Simulation summary

r2SCAN+rVV10 run on YCu5(0001)/AcH2(111) interface finished: ideal work of separation = 2.00 J m-2, minimum atom–atom distance between film and substrate = 1.72 Å, interfacial contact potential = 2.33 eV
r2SCAN+rVV10 with HSE06 band edges run on monolayer WSe2 on IrTe2 (remark: this method failed a lab check: a barrier's change between two contacts, against spectra) finished: barrier height ΦBn = 1.212 eV, barrier height ΦBp = 0.537 eV
r2SCAN+rVV10 run on HoS(100)/monoclinic Ga2O3(100) interface finished: minimum atom–atom distance between film and substrate = 2.24 Å, interface dipole Δ = -1.34 eV
r2SCAN+rVV10 run on NaN3(01-12)/PbO(100) interface finished: ideal work of separation = 0.26 J m-2, minimum atom–atom distance between film and substrate = 3.34 Å, interface dipole Δ = -0.37 eV
r2SCAN+rVV10 run on V(110) coating on fluorite-structured SrF2(111) (remark: this method failed a lab check: a work of adhesion's change between two substrates) finished: ideal work of separation = 0.70 J m-2, adhesion work (no more than twice the surface energy of the metal) = 0.70 J m-2, θc = 140 deg
r2SCAN+rVV10 with HSE06 band edges run on LaVO4(010)/AlInP2(112) [zincblende (110)] junction finished: VBO (LaVO4 relative to AlInP2) = -3.48 eV, CBO (LaVO4 relative to AlInP2) = -0.55 eV
HSE06 with spin–orbit coupling run on In0.4375Ga0.5625As0.75P0.25/In0.9375Al0.0625As0.6875P0.3125, (001) orientation, at the in-plane lattice constant of InP finished: CBO (In0.9375Al0.0625As0.6875P0.3125 relative to In0.4375Ga0.5625As0.75P0.25) = -0.078 eV, VBO (In0.4375Ga0.5625As0.75P0.25 relative to In0.9375Al0.0625As0.6875P0.3125) = 0.040 eV, calculated bandgap of In0.4375Ga0.5625As0.75P0.25 = 0.808 eV, calculated bandgap of In0.9375Al0.0625As0.6875P0.3125 = 0.771 eV
r2SCAN+rVV10 run on bilayer FeOCl finished: W_sep = 0.224 J m-2, shear stiffness Ks = 18.5 GPa/nm, spacing between the closest atomic planes of the two layers = 2.657 Å